MnZnGe (P-62m) / DFT-r2SCAN / volume: 16.1 Å^3/atom
LaTiAsO6 (P312) / DFT-r2SCAN / volume: 12.7 Å^3/atom
GeNCl (P3m1) / rev-vdW-DF2 / theoretical density: 4.08 g/cm3 / energy above the convex hull of competing phases: 212 meV per atom
NaTaB₂O₆ (Pmn2₁) / DFT-HSE06 / E_form: -2.62 eV per atom
Yb₄Mg₃Ga (Im-3m) / DFT-r2SCAN / E_form: -0.22 eV per atom
Sc₂TiO₂S₂ (P6₃/mmc) / DFT-r2SCAN / theoretical minimum vertical gap between the valence and conduction bands: 0.26 eV
MgHPO₃·H₂O (Pmn2₁) / DFT-PBE / theoretical minimum vertical gap between the valence and conduction bands: 6.35 eV
VRu₂Pd (P6₃/mmc) / DFT-r2SCAN (remark: the magnetic order is undecided) / magnetic moment: 0.09 μ_B/atom